Calculated properties

## alpha-Zr (P63/mmc)
PBE results
DOS near EF (about ±0.2 eV): 1.016 states/eV per atom
Fermi-surface average of vF: 2.910 10⁵ m/s
GH: 33.94 GPa
Young's modulus E in the Hill approximation: 90.87 GPa
elastic tensor component C11: 143.7 GPa
elastic tensor component C12: 64.97 GPa
experimental value: shear modulus 36.2 GPa (hcp, commercially pure (unalloyed reactor grade and grade 702)), Young's modulus 92 GPa (polycrystal, 298 K, iodide crystal-bar Zr, static), C11 143.5 GPa (α, single crystal), C12 72.8 GPa (hcp, single crystal, 298 K)